{"formula": "(111) TbFeSi₂ surface", "sg": "P2₁/m, #11", "xc": "r²SCAN", "surface formation energy [J m⁻²]": 1.35}
{"formula": "Sc5Se6S2", "sg": "P4332", "case": "(111) surface", "xc": "r²SCAN+rVV10", "surface formation energy [J m⁻²]": 0.71}
{"formula": "(113) Ti₂CoNiSb₂ surface", "sg": "P-4m2, #115", "case": "no spin", "xc": "r²SCAN", "surface formation energy [J m⁻²]": 1.50}
{"formula": "KBiO3", "sg": "Pn-3", "case": "(210) surface", "xc": "r²SCAN", "remark": "perhaps lowered by a distortion", "surface formation energy [J m⁻²]": 0.85}
{"formula": "(210) NbNi₄As₂ surface", "sg": "P4₂/mnm, #136", "case": "no spin", "xc": "r²SCAN", "surface formation energy [J m⁻²]": 1.60}
{"formula": "LiAlS₂ (lithium aluminum disulfide)", "sg": "P-4m2, #115", "case": "(112) surface", "xc": "r²SCAN+rVV10", "surface formation energy [J m⁻²]": 0.77}
{"formula": "TlSr16Bi8Sc6RhO48", "sg": "P-1", "case": "(1-11) surface", "xc": "r²SCAN", "surface formation energy [J m⁻²]": 1.23}
{"formula": "Ni(NO₃)₂ (nickel nitrate)", "sg": "P-1, #2", "case": "(01-1) surface", "xc": "r²SCAN+U+rVV10", "surface formation energy [J m⁻²]": 0.15}
{"formula": "(101) La₃BeN₃ surface", "sg": "P4/mmm, #123", "xc": "r²SCAN", "surface formation energy [J m⁻²]": 1.09}
{"formula": "(100) Ba₂₄SbN₇F₂₄ surface", "sg": "Cm, #8", "xc": "r²SCAN", "surface formation energy [J m⁻²]": 0.27}
{"formula": "(111) MnFeB surface", "sg": "Fmmm, #69", "xc": "r²SCAN", "surface formation energy [J m⁻²]": 2.21}
{"formula": "Li4CaO", "sg": "I4/mmm", "case": "(114) surface", "xc": "r²SCAN", "remark": "perhaps lowered by a distortion", "surface formation energy [J m⁻²]": 0.55}
{"formula": "Mg4Zn2As2Te3", "sg": "R-3m", "case": "(11-20) surface", "xc": "r²SCAN+rVV10", "surface formation energy [J m⁻²]": 0.66}
{"formula": "(110) Be₂SnSiAs₄ surface", "sg": "I-4, #82", "xc": "r²SCAN", "surface formation energy [J m⁻²]": 0.89}
{"formula": "(211) Ir₂FeGa surface", "sg": "Fm-3m, #225", "xc": "r²SCAN", "surface formation energy [J m⁻²]": 2.17}
{"formula": "(331) Ti₂WAl surface", "sg": "Fm-3m, #225", "xc": "r²SCAN", "surface formation energy [J m⁻²]": 2.53}
{"formula": "(111) monoclinic scandium oxyfluoride surface", "sg": "P2₁/c, #14", "xc": "r²SCAN", "surface formation energy [J m⁻²]": 0.95}
{"formula": "(311) Ta₂ReZn surface", "sg": "Fm-3m, #225", "xc": "PBEsol", "surface formation energy [J m⁻²]": 2.36}
{"formula": "(10-2) Ag₂Mg₇SnTe₁₀ surface", "sg": "P2, #3", "xc": "r²SCAN+rVV10", "surface formation energy [J m⁻²]": 0.44}
{"formula": "(100) Fe₇N₂ surface", "sg": "C222₁, #20", "xc": "r²SCAN", "surface formation energy [J m⁻²]": 1.99}
{"formula": "(102) Nb₁₀ZnAl₄ surface", "sg": "P2/m, #10", "xc": "r²SCAN", "surface formation energy [J m⁻²]": 2.37}
{"formula": "Ba24Ir(BO3)8P7", "sg": "P3m1", "case": "(0001) surface", "xc": "r²SCAN", "remark": "may be polar", "surface formation energy [J m⁻²]": 0.60}
{"formula": "Ca2Th5N6Cl2F4", "sg": "R-3m", "case": "(0001) surface", "xc": "r²SCAN+rVV10", "surface formation energy [J m⁻²]": 0.14}
{"formula": "(13-3) CsRb₁₁(OCN)₁₂ surface", "sg": "C2, #5", "xc": "r²SCAN", "surface formation energy [J m⁻²]": 0.19}
{"formula": "(001) Sb₃AsS₄Br₄ surface", "sg": "P1, #1", "xc": "r²SCAN+rVV10", "surface formation energy [J m⁻²]": 0.26}
{"formula": "(102) Ca₂PbY₂O₄(BO₃)₂ surface", "sg": "P2₁/c, #14", "xc": "r²SCAN", "surface formation energy [J m⁻²]": 1.02}
{"formula": "(31-1) Pd₅Tl₃ surface", "sg": "C2/c, #15", "xc": "r²SCAN", "surface formation energy [J m⁻²]": 1.00}
{"formula": "(201) HfSe₂S surface", "sg": "P2₁/m, #11", "xc": "r²SCAN+rVV10", "remark": "perhaps lowered by a distortion", "surface formation energy [J m⁻²]": 0.37}
{"formula": "(001) Ca₂Al₆O₁₁ surface", "sg": "P4₂/mnm, #136", "xc": "r²SCAN", "surface formation energy [J m⁻²]": 2.06}
{"formula": "(001) Li₈Hf₇N₁₂ surface", "sg": "C2/m, #12", "xc": "LDA", "surface formation energy [J m⁻²]": 0.58}
{"formula": "(010) IrSiAsP surface", "sg": "P2₁/c, #14", "xc": "r²SCAN", "surface formation energy [J m⁻²]": 1.44}
{"formula": "(11-20) Mg₉In₁₄GeS₃₂ surface", "sg": "R3m, #160", "xc": "r²SCAN", "surface formation energy [J m⁻²]": 0.70}